Computed values

PBE0 run on SiC (space group P63mc), under +3.6% of biaxial strain in the (0001) plane finished: computed widest DOS gap near the Fermi level EF = 3.628 eV, computed energy of the lowest unoccupied state relative to the highest occupied state = 3.628 eV; vs measured: unstrained SiC (4H, P63mc): band gap = 3.26 eV (indirect)
DFT-PBE run on D019 Mg0.75Cd0.25 finished: heat of formation = -0.08 eV per atom; vs measured: formation enthalpy = -22.6 kJ/mol for Mg3Cd (298 K)
DFT-PBEsol run on Fe7Co intermetallic (space group No. 229), substitutional Ni impurity at the Co site, 1 in 4 finished: N(E) within ~0.4 eV of EF = 0.894 states/eV per atom, spin polarisation in the vicinity of the Fermi level = 13.98 %, total spin magnetic moment of the cell = 70.56 Bohr magnetons, maximum atom-resolved spin moment = 2.372 Bohr magnetons
PET-OMat-S (machine-learned potential) run on tantalum molybdenum carbide (Ta5MoC6) (space group No. 12) finished: heat of formation = -0.52 eV per atom